Calculated properties

With DFT-r2SCAN, we obtain for NaMgAgC4 [R3m, no. 160] an atomic volume of 18.5 Å^3/atom.

Calculations on Ca2LaGe2Si2 [P-4m2, no. 115] with DFT-r2SCAN yield a magnetization M of 0.04 μ_B/atom.

With DFT-r2SCAN, we obtain for Th3O4TeSe [I4mm, no. 107] a magnetization M of 0.00 μ_B/atom.

With r²SCAN+U+rVV10, we obtain for CsFeSiO4 [P63, no. 173] a site magnetic moment (max.) of 3.82 μ_B, a spontaneous magnetization of 0.00 T and a ferromagnetic stabilization energy relative to the lowest competing magnetic order of -11 meV per magnetic atom.

Calculations on LiSc3Al3Si2 [P-62m, no. 189] with DFT-r2SCAN yield a magnetization M of 0.00 μ_B/atom.

Calculations on CsPaS3 [R-3m, no. 166] with DFT-HSE06 yield a calculated band gap of 2.13 eV.

Calculations on YScH4 [P4/mmm, no. 123] with DFT-r2SCAN yield an atomic volume of 10.3 Å^3/atom.

With DFT-PBEsol, we obtain for LiCrPb6S2 [P3m1] an atomic volume of 24.2 Å^3/atom.